Computed values

Calculations on the neutral point defect V(P) in trigonal In₄N₃P (space group P3m1) (32-atom simulation cell, with respect to the elemental phases) with DFT (PBEsol) yield an energy of formation of 0.27 eV.

Calculations on a (1 0 0)-oriented tetragonal AlCu₂InSe₄ surface (space group I4̄2m) (slab thickness = 8.5 Å) with HSE12 yield an ionization energy of 5.41 eV.

Calculations on a (0 1 0)-oriented orthorhombic IrSiY₂ surface (space group Amm2) (slab thickness = 6.2 Å) with optB88-vdW yield a density of states within about 0.2 eV of the Fermi energy of 0.777 states/eV per atom.

Calculations on Bi substituting for V in SrVO3 (space group P21/m) (1 in 6) with r2SCAN+D3(BJ) (remark: doubtful: it includes the strain energy of another functional's geometry) yield a substitution energy E_sub of 5.13 eV.

Calculations on Ga substituting for Mg in Mg2ZrO4 (space group I41/amd) (1 in 8) with DFT (r2SCAN) yield a unit-cell parameter a of 6.117 Å, a unit-cell parameter c of 8.661 Å, a mean distance between the dopant and its 6 nearest neighbours of 2.069 Å and a relative change in volume per atom of 0.724 %.

Calculations on the neutral point defect Ga(Al) (next to 7 Al and 5 Ga) in monoclinic Al₇Ga₅ (space group C2/m) (36-atom simulation cell) with hybrid DFT (HSE06) yield a density of states within about 0.4 eV of the Fermi energy of 0.379 states/eV per atom.

With hybrid DFT (HSE06), we obtain for monoclinic Au₃Ga₂Pd₃Sr₂ (space group C2/m) (remark: doubtful: it includes the strain energy of another functional's geometry) an alloy formation enthalpy from the P4/nmm parent compounds SrAu₃Ga and SrPd₃Ga of -8.351 meV per atom.

With DFT (PBEsol), we obtain for monoclinic Ag₅Al₂CuNi₂ (space group Pm) an E_form of 0.10 eV atom⁻¹.

With MACE-MPA-0 (machine-learned potential), we obtain for monoclinic GaIn₄Mg₄ (space group Cm) an atomic volume of 23.4 Å³ per atom.

With r2SCANh, we obtain for Sn2Ge8Se3S3Te4 (space group Amm2) (remark: doubtful) a calculated band gap of 0.59 eV.

With DFT (PBEsol), we obtain for the (10-10) surface of Cs2UI6 (space group P-3m1) (7.1 Å film) (remark: doubtful) a work function Φ of 3.78 eV.

Calculations on tetragonal IrNi₂PdSi₂ (space group P4mm) with DFT (r2SCAN) yield a unit-cell parameter a of 3.496 Å, a unit-cell parameter c of 6.055 Å, a crystallographic density D_x of 10.60 g cm⁻³, a nearest-neighbor distance averaged over all atoms of 2.325 Å and an average distance from Ni to its 8 nearest neighbors of 2.388 Å.

With PET-OMat-S (machine-learned potential), we obtain for trigonal Br₆LaPu (space group P3̄) a G_Hill of 13.57 GPa, a Young's modulus E in the Hill approximation of 34.72 GPa, a maximum phonon frequency at Γ (simulation cell) of 148.8 cm-1, an alloy formation enthalpy from the P63/m parent compounds PuBr₃ and LaBr₃ of 2.295 meV per atom, a ν_VRH of 0.279 and a longitudinal acoustic velocity (polycrystalline average) of 2.786 km s⁻¹.

With DFT (r2SCAN), we obtain for the (001) surface of YIrO4 (space group P21/c) (10.8 Å film) a nearest-neighbor distance averaged over all atoms of 1.976 Å, a geometric slab thickness excluding atomic radii of 9.953 Å and a shortest interatomic distance d_min of 1.838 Å.

Calculations on the neutral point defect V(Al) (12-fold site) in orthorhombic Al₈CaMn₄ (space group Immm) (26-atom simulation cell) with DFT (PBEsol) (remark: doubtful: it relaxed to a cell whose proportions differ from the given one's by over 8%) yield a density of states within about 0.4 eV of the Fermi energy of 0.793 states/eV per atom, a DOS spin polarization near E_F of -2.21 %, a total spin moment per cell of 2.006 μ_B and a largest local spin magnetic moment μ_spin of 1.584 μ_B.

With hybrid DFT (HSE06), we obtain for the (001) surface of RbBeF3 (space group P212121) (12.5 Å film) an ionization energy of 8.81 eV.